Calculated properties

Calculations on a (0001)-oriented surface of radium actinium sulfide (RaAcS2) (R-3m) with DFT-r2SCAN yield a γ_surf of 0.69 J m-2.